With WC, we obtain for a neutral bismuth antisite on the tellurium site (Bi<sub>Te</sub>) (next to 3 Mn) in a sheet of MnBi<sub>2</sub>Te<sub>4</sub> (under +0.8% of biaxial strain in its plane, 28-atom cell, from the pure elements) (remark: doubtful: it includes the strain energy of another functional's geometry) a formation enthalpy of 1.1 eV.
With PBEsol, we obtain for a neutral B vacancy in BN [Cmc21] (under -3% of biaxial strain in the (10-10) plane, 32-atom cell, N-rich) a formation enthalpy of 5.6 eV.
Calculations on a neutral cobalt antisite on the titanium site (Co<sub>Ti</sub>) in TiCrCo<sub>4</sub> [F-43m] (24-atom cell, from the pure elements) with PBE yield a formation enthalpy of 2.1 eV.
With revPBE, we obtain for a neutral interstitial nitrogen atom (N<sub>i</sub>) in manganese(II) sulfide (MnS) [I-4m2] (32-atom cell, Mn-rich) (remark: doubtful: it includes the strain energy of another functional's geometry) a formation enthalpy of 1.2 eV.